monolayer MoS2 with F substituting for S at 1.4 per nm², recoil ejection of MoF from the surface, MoF (bridging ligands included) given a 15.72 eV kick normal to and out of the surface, 5 Mo-S and 2 F-Mo bonds to the surface, Mo lying 1.58 Å below the top atom, 1.40 nm² lateral cell, 0 K, one MD run; r2SCAN molecular dynamics; force pulling the MoF back (at 109.09 fs): 1.86 eV/Å; force pulling the MoF back (at 132.84 fs): 1.69 eV/Å; force pulling the MoF back (at 158.99 fs): 1.64 eV/Å; force pulling the MoF back (at 191.4 fs): 1.00 eV/Å; force pulling the MoF back (at 230.63 fs): 0.68 eV/Å; force pulling the MoF back (at 282.94 fs): 0.22 eV/Å